r2SCAN+rVV10 gives a neutral Mg vacancy in Mg3Ga2Se6 in P1 (Mg-rich) a formation energy of 3.84 eV. r²SCAN predicts that a neutral O monovacancy (V_O) in Dy₂O₃ (dysprosia) in Ia3̄, #206 (under oxygen-rich conditions) has a formation energy of 7.09 eV. r2SCAN+rVV10 gives a neutral O monovacancy (V_O) in Tl₂TiO₃ in Pnma, #62 (under oxygen-rich conditions) a formation energy of 4.58 eV. r²SCAN predicts that a neutral Mo monovacancy (V_Mo) in wolframite-type manganese molybdate in P2/c, #13 (under molybdenum-rich conditions) has a formation energy of 8.27 eV. HSE06+D3 gives a neutral S vacancy in YInS3 in Cmc21 (S-rich) a formation energy of 2.51 eV. r2SCAN+rVV10 gives a neutral Si monovacancy (V_Si) in MgSiF₆ (magnesium fluorosilicate) in R3̄, #148 (under silicon-rich conditions) a formation energy of 20.80 eV. r²SCAN gives a neutral Ta monovacancy (V_Ta) in Ba₃MgTa₂O₉ (barium magnesium tantalate) in P3̄m1, #164 (under tantalum-rich conditions) a formation energy of 15.17 eV. r²SCAN predicts that a neutral Se monovacancy (V_Se) in ScSbSe in P4/nmm, #129 (under selenium-rich conditions) has a formation energy of 4.55 eV. r²SCAN predicts that a neutral Rh monovacancy (V_Rh) in RhSnS in Pbca, #61 (under rhodium-rich conditions) has a formation energy of 2.85 eV. r2SCAN+rVV10 gives a neutral Ga monovacancy (V_Ga) in CuGa₅Se₈ in P4̄2m, #111 (under gallium-rich conditions) a formation energy of 1.95 eV. r²SCAN predicts that a neutral Y monovacancy (V_Y) in Y₅Sn₃ in P6₃/mcm, #193 (under yttrium-rich conditions) has a formation energy of 2.11 eV. r²SCAN predicts that a neutral O vacancy in Er5Rh2O12 in C2/m (O-rich) has a formation energy of 2.25 eV. r2SCAN+U gives a neutral O vacancy in ilmenite-type MnSnO3 in R-3 (O-rich) a formation energy of 4.42 eV. r2SCAN+rVV10 gives a neutral Te vacancy in MgZn2Te3 in Cc (Te-rich) a formation energy of 3.46 eV. r²SCAN gives a neutral Sn monovacancy (V_Sn) in TiSnO₄ in P4̄2₁m, #113 (under tin-rich conditions) a formation energy of 9.72 eV. r2SCAN+U gives a neutral O vacancy in K2Li3FeO4 in P21/c (O-rich) a formation energy of 5.35 eV. r²SCAN gives a neutral vanadium monovacancy (v_V) in V₂Ru₃Si in P3̄m1, #164 (under vanadium-rich conditions) a formation energy of 0.47 eV. r²SCAN gives a neutral Ta monovacancy (V_Ta) in ScTaGe in I4/mmm, #139 (under tantalum-rich conditions) a formation energy of 1.93 eV. r²SCAN predicts that a neutral As monovacancy (V_As) in RhAsS in P2₁3, #198 (under arsenic-rich conditions) has a formation energy of 3.82 eV. r²SCAN gives a neutral Al monovacancy (V_Al) in T2-MgAl₂C₂ (under aluminum-rich conditions) a formation energy of 4.57 eV. r2SCAN+rVV10 gives a neutral Cd monovacancy (V_Cd) in KCdAs in P4/nmm, #129 (under cadmium-rich conditions) a formation energy of 1.64 eV. r2SCAN+rVV10 predicts that a neutral Te monovacancy (V_Te) in Ag₂CdGeTe₄ in I4̄, #82 (under tellurium-rich conditions) has a formation energy of 1.75 eV. r²SCAN predicts that a neutral Ni monovacancy (V_Ni) in NiAsO₄ in I4₁md, #109 (under nickel-rich conditions) has a formation energy of 5.62 eV. r²SCAN gives a neutral Sr monovacancy (V_Sr) in SrPdSi in P2₁3, #198 (under strontium-rich conditions) a formation energy of 3.28 eV. r²SCAN gives a neutral N vacancy in Zr6Ni2N in C2/m (N-rich) a formation energy of 4.33 eV. r²SCAN gives a neutral N monovacancy (V_N) in Ti₃CuN in Cmcm, #63 (under nitrogen-rich conditions) a formation energy of 4.90 eV. r²SCAN gives a neutral S monovacancy (V_S) in Ni₂BiS in Pmma, #51 (under sulfur-rich conditions) a formation energy of 1.93 eV. r2SCAN+rVV10 gives a neutral Bi vacancy in NaAgBi in P-6m2 (Bi-rich) a formation energy of 1.74 eV. PBEsol predicts that a neutral C vacancy in Hf3ZrC4 in Pm-3m (C-rich) has a formation energy of 1.07 eV. r2SCAN+rVV10 predicts that a neutral Ag monovacancy (V_Ag) in AgCu₃In₄Te₈ in P1, #1 (under silver-rich conditions) has a formation energy of 0.20 eV. r²SCAN gives a neutral N vacancy in Sc2HfN3 in Immm (N-rich) a formation energy of 4.55 eV. r2SCAN+rVV10 gives a neutral S monovacancy (V_S) in ordered Sb₂Se₂.₂₅S₀.₇₅ in P1̄, #2 (under sulfur-rich conditions) a formation energy of 1.64 eV.